r2SCAN+U gives MoGa2O6 in P4_2/mnm a magnetic moment of 0.00 μB per atom.